| Formula | Case | Functional | Remark | Result |
|---|---|---|---|---|
| one H atom on free-standing monolayer 1H-WS2 with two S vacancies, one in each face and as close as they can be | - | transition-state theory on rev-vdW-DF2 on r2SCAN+rVV10 geometries | not checked against measurements; only between two bound sites, not for getting free; leaving the opening costs more; rough, by a factor of ten or more; no tunnelling | common logarithm of the rate per second of passage over the barrier through the sheet, from where it lands, at 25 °C 2.6; common logarithm of the rate per second of passage over the barrier through the sheet, from where it lands, at 400 °C 8.5 |
| one H atom on freestanding h-BN monolayer with a 4-atom nanopore (one B and its 3 nearest neighbours missing) | - | transition-state theory on HSE06-D3(BJ) on r2SCAN+rVV10 geometries | not checked against measurements; bonds of the sheet break open; only between two bound sites, not for getting free; leaving the opening costs more; rough, by a factor of ten or more; no tunnelling | common logarithm of the rate per second of passage over the barrier through the sheet, from where it lands, at 25 °C 8.7; common logarithm of the rate per second of passage over the barrier through the sheet, from where it lands, at 400 °C 11.2 |
| one selenium atom on free-standing monolayer hexagonal BN with a 21.8° tilt boundary made of pentagons and heptagons, with N–N bonds | two-sided asymmetry of the relaxed defect, with one side defined as upper | transition-state theory on rev-vdW-DF2 on r2SCAN+rVV10 geometries | not checked against measurements; bonds of the sheet break open; the atom probably desorbs more easily than it passes; rough, by a factor of ten or more; no tunnelling | log10 of the barrier-crossing rate through the sheet in s⁻¹, guest landed from above, 25 °C -52.4; log10 of the barrier-crossing rate through the sheet in s⁻¹, guest landed from above, 400 °C -16.3 |
| one Cl atom on free-standing monolayer h-BN with a four-atom hole (one N and its three neighbours) whose 6 rim atoms each carry one H | - | transition-state theory on rev-vdW-DF2 on r2SCAN+rVV10 geometries | not checked against measurements; the atom probably desorbs more easily than it passes; rough, by a factor of ten or more; no tunnelling | common logarithm of the rate per second of passage over the barrier through the sheet, from where it lands, at 25 °C -8.1; common logarithm of the rate per second of passage over the barrier through the sheet, from where it lands, at 400 °C 2.9 |
| one Se atom on free-standing graphene with a trivacancy | - | transition-state theory on rev-vdW-DF2 on r2SCAN+rVV10 geometries | not checked against measurements; bonds of the sheet break open; only between two bound sites, not for getting free; assumes that the spin changes freely; rough, by a factor of ten or more; no tunnelling | common logarithm of the rate per second of passage over the barrier through the sheet, from where it lands, at 25 °C -8.6; common logarithm of the rate per second of passage over the barrier through the sheet, from where it lands, at 400 °C 3.3 |
| one Cl atom on free-standing monolayer 1H-WS2 with two S vacancies, one in each face and as close as they can be | - | transition-state theory on rev-vdW-DF2 on r2SCAN+rVV10 geometries | not checked against measurements; bonds of the sheet break open; the atom probably desorbs more easily than it passes; rough, by a factor of ten or more; no tunnelling | common logarithm of the rate per second of passage over the barrier through the sheet, from where it lands, at 25 °C -54.0; common logarithm of the rate per second of passage over the barrier through the sheet, from where it lands, at 400 °C -16.9 |
| one O atom on free-standing graphene with a single C vacancy whose 3 rim atoms are replaced by N | - | transition-state theory on rev-vdW-DF2 on r2SCAN+rVV10 geometries | not checked against measurements; bonds of the sheet break open; rough, by a factor of ten or more; no tunnelling | common logarithm of the rate per second of passage over the barrier through the sheet, from where it lands, at 25 °C -28.8; common logarithm of the rate per second of passage over the barrier through the sheet, from where it lands, at 400 °C -5.7 |
| one P atom on free-standing monolayer h-BN with a four-atom hole (one N and its three neighbours) whose 6 rim atoms are replaced by O | - | transition-state theory on HSE06-D3(BJ) on r2SCAN+rVV10 geometries | not checked against measurements; the atom probably desorbs more easily than it passes; assumes that the spin changes freely; rough, by a factor of ten or more; no tunnelling | common logarithm of the rate per second of passage over the barrier through the sheet, from where it lands, at 25 °C -22.6; common logarithm of the rate per second of passage over the barrier through the sheet, from where it lands, at 400 °C -3.9 |
| single fluorine atom on a suspended graphene membrane with one six-membered ring removed and the 6 pore-rim atoms replaced by oxygen | - | transition-state theory on HSE06-D3(BJ) on r2SCAN+rVV10 geometries | not checked against measurements; an electronic state is unsure; rough, by a factor of ten or more; no tunnelling | common logarithm of the rate per second of passage over the barrier through the sheet, from where it lands, at 25 °C -20.0; common logarithm of the rate per second of passage over the barrier through the sheet, from where it lands, at 400 °C -1.3 |
| one sulfur atom on free-standing monolayer hexagonal BN with a 21.8° tilt boundary made of pentagons and heptagons, with B–B bonds | two-sided asymmetry of the relaxed defect, with one side defined as upper | transition-state theory on rev-vdW-DF2 on r2SCAN+rVV10 geometries | not checked against measurements; bonds of the sheet break open; a lower site may be missing; the atom probably desorbs more easily than it passes; rough, by a factor of ten or more; no tunnelling | log10 of the barrier-crossing rate through the sheet in s⁻¹, guest landed from above, 25 °C -66.5; log10 of the barrier-crossing rate through the sheet in s⁻¹, guest landed from above, 400 °C -22.4 |